First-principles data

Task: estimate the r²SCAN result for the B interstitial in m-HfO2 (total magnetization (μB): 1 for q = -2, 0 for q = -3, metastable minimum for q = -2) (remark: one charge is never the lowest (negative U); the host also self-traps holes; such energies were too low in their lab check).
Answer: vertical PL energy, valence band hole captured by the defect at q = -3 2.88 eV

Task: estimate the r²SCAN result for the Ir interstitial in β-Si3N4 (total magnetic moment 1 μB for q = +2 and 2 μB for q = +1) (remark: such energies were too low in their lab check).
Answer: vertical transition energy for radiative electron capture, initial charge state +2 3.01 eV and E_opt (vertical), hole photoionization to the valence band from charge +2 1.98 eV

Q: What does DD-r2SCAN give for Cd at the Si position in 4H-SiC (hexagonal Si site, spin moment 1 μB in charge state -1 and 0 μB in charge state -2) (remark: such values missed their lab check)?
A: The vertical transition energy for radiative electron capture, initial charge state -1 is 1.57 eV, the vertical optical transition energy for electron ionization at q = -2 is 2.24 eV, the vertical PL energy, valence band hole captured by the defect at q = -2 is 1.26 eV and the E_opt (vertical), hole photoionization to the valence band from charge -1 is 1.93 eV.

Task: estimate the HISS result for a Ga vacancy in zincblende GaAs (space group No. 216) (total magnetic moment 1 μB for q = -2 and 0 μB for q = -3) (remark: such values missed their lab check).
Answer: vertical transition energy for radiative electron capture, initial charge state -2 0.42 eV, vertical optical transition energy for electron ionization at q = -3 1.03 eV, vertical PL energy, valence band hole captured by the defect at q = -3 0.69 eV and E_opt (vertical), hole photoionization to the valence band from charge -2 1.29 eV

Q: What does r²SCAN give for interstitial Ir in α-Al2O3 (space group R-3c) (net spin 0 μB at charge +3 and 1 μB at charge +2, in a metastable form at charge +2) (remark: the same atoms are lower as another defect; such energies were too low in their lab check)?
A: The vertical transition energy for radiative electron capture, initial charge state +3 is 1.55 eV, the vertical optical transition energy for electron ionization at q = +2 is 5.18 eV, the vertical PL energy, valence band hole captured by the defect at q = +2 is 1.97 eV and the E_opt (vertical), hole photoionization to the valence band from charge +3 is 5.60 eV.

Q: What does HISS give for Mo at the Zr position in monoclinic ZrO2 (total magnetic moment 0 μB for q = +2 and 1 μB for q = +1) (remark: such values missed their lab check)?
A: The vertical transition energy for radiative electron capture, initial charge state +2 is 2.75 eV and the vertical optical transition energy for electron ionization at q = +1 is 4.83 eV.

Task: estimate the DD-r2SCAN result for Ga on Si's site next to Pt on Si's site in diamond cubic Si (space group Fd-3m) (net spin 0 μB at charge +1 and 1 μB at charge 0) (remark: such values missed their lab check).
Answer: vertical transition energy for radiative electron capture, initial charge state +1 0.60 eV, vertical optical transition energy for electron ionization at q = 0 0.86 eV, vertical PL energy, valence band hole captured by the defect at q = 0 0.29 eV and E_opt (vertical), hole photoionization to the valence band from charge +1 0.55 eV

Q: What does HSE06 give for the Mo interstitial in hexagonal GaN (total magnetic moment 2 μB for q = +2 and 1 μB for q = +1) (remark: such energies were too low in their lab check)?
A: The vertical transition energy for radiative electron capture, initial charge state +2 is 0.13 eV, the vertical optical transition energy for electron ionization at q = +1 is 1.45 eV, the vertical PL energy, valence band hole captured by the defect at q = +1 is 1.77 eV and the E_opt (vertical), hole photoionization to the valence band from charge +2 is 3.09 eV.

Q: What does HISS give for an O vacancy next to Hf at the Si position in α-quartz SiO2 (space group No. 154) (total magnetic moment 0 μB for q = 0 and 1 μB for q = -1) (remark: the same atoms are lower as another defect; such values missed their lab check)?
A: The vertical transition energy for radiative electron capture, initial charge state 0 is 0.06 eV, the vertical optical transition energy for electron ionization at q = -1 is 2.22 eV, the vertical PL energy, valence band hole captured by the defect at q = -1 is 6.76 eV and the E_opt (vertical), hole photoionization to the valence band from charge 0 is 8.91 eV.

Task: estimate the HSE06 result for a vacancy of Hf in HfSiO4 (space group I41/amd) (net spin 2 μB at charge +2 and 1 μB at charge +1, in a metastable form at charge +1) (remark: such energies were too low in their lab check).
Answer: vertical transition energy for radiative electron capture, initial charge state +2 5.23 eV and E_opt (vertical), hole photoionization to the valence band from charge +2 2.01 eV

Q: What does DD-r2SCAN give for Ag at the Ti position in rutile TiO2 (total magnetic moment 1 μB for q = -2 and 0 μB for q = -3) (remark: depends on the cell's size; the host also self-traps holes; such values missed their lab check)?
A: The vertical PL energy, valence band hole captured by the defect at q = -3 is 1.11 eV and the E_opt (vertical), hole photoionization to the valence band from charge -2 is 2.66 eV.

Task: estimate the DD-r2SCAN result for the N interstitial in β-Ga2O3 (space group No. 12) (total magnetization (μB): 0 for q = +3, 1 for q = +2, metastable minimum for q = +3) (remark: the same atoms are lower as another defect; such values missed their lab check).
Answer: vertical transition energy for radiative electron capture, initial charge state +3 2.05 eV and vertical optical transition energy for electron ionization at q = +2 5.43 eV

Q: What does r²SCAN give for Pt at the Hf position in HfZrO4 (space group No. 7) (total magnetization (μB): 0 for q = -2, 1 for q = -3, metastable minimum for q = -2) (remark: it has rearranged away from the named sites; one charge is never the lowest (negative U); the host also self-traps holes; such energies were too low in their lab check)?
A: The vertical PL energy, valence band hole captured by the defect at q = -3 is 1.62 eV.

Q: What does r²SCAN give for a Ga vacancy in InGaZnO4 (space group No. 10) (cation-ordered cell, M = 1 μB at charge -2, M = 0 μB at charge -3) (remark: one charge is never the lowest (negative U); the same atoms are lower as another defect; less sure for a partly filled level; such energies were too low in their lab check)?
A: The vertical transition energy for radiative electron capture, initial charge state -2 is 0.39 eV, the vertical optical transition energy for electron ionization at q = -3 is 1.20 eV, the vertical PL energy, valence band hole captured by the defect at q = -3 is 0.60 eV and the E_opt (vertical), hole photoionization to the valence band from charge -2 is 1.40 eV.

Q: What does HISS give for Hg on C's site in C (space group Fd-3m) (net spin 1 μB at charge -1 and 0 μB at charge -2) (remark: such values missed their lab check)?
A: The vertical transition energy for radiative electron capture, initial charge state -1 is 1.75 eV, the vertical optical transition energy for electron ionization at q = -2 is 2.00 eV, the vertical PL energy, valence band hole captured by the defect at q = -2 is 4.02 eV and the E_opt (vertical), hole photoionization to the valence band from charge -1 is 4.27 eV.

Task: estimate the r²SCAN result for Hg at the Al position in w-AlN (total magnetic moment 1 μB for q = 0 and 0 μB for q = -1) (remark: such energies were too low in their lab check).
Answer: vertical transition energy for radiative electron capture, initial charge state 0 3.54 eV, vertical optical transition energy for electron ionization at q = -1 4.53 eV, vertical PL energy, valence band hole captured by the defect at q = -1 0.37 eV and E_opt (vertical), hole photoionization to the valence band from charge 0 1.36 eV